Computed values

monoclinic Pt2ZrSe4Te2 [Cm], 2D slab, 1 layer; optB88-vdW (remark: doubtful: it includes the strain energy of another functional's geometry); E_form -0.50 eV per atom
Sc2FePt [Fm-3m], neutral Sc vacancy, 32-atom cell, from the pure elements; DFT (PBEsol); formation enthalpy 3.85 eV
tetragonal AlNi6Zr [P4/mmm]; DFT (PBEsol); density of states N(E) averaged over approximately EF ± 0.4 eV 0.770 states/eV per atom
monoclinic Zr6N5(110) [C2/m], 13.9 Å film; TASK; calculated electronic band gap 0.00 eV
rhombohedral HfBi2CaO6 [R3], Hg substitutional on Bi (site 2 of 2), 1 in 6; MACE-MPA-0 (machine-learned potential); substitutional energy 2.65 eV
trigonal MgRaSbH [P3m1]; HSE06 hybrid DFT; calculated electronic band gap 2.32 eV
monoclinic PtMnSeS3 [Pm]; r2SCAN+rVV10 (remark: not the ground state); incompressibility 39 GPa
GaTa2C MAX phase [P63/mmc], Li substitutional on Ga, 1 in 8; HSE06 hybrid DFT; density of states N(E) averaged over approximately EF ± 0.4 eV 0.287 states/eV per atom